Simulation summary

We ran revPBE on a (100) slab of In$_5$As$_3$Sb$_2$ in Imm2 (9.0 Å thin film) and found that its CBM depth below vacuum is 3.9 eV.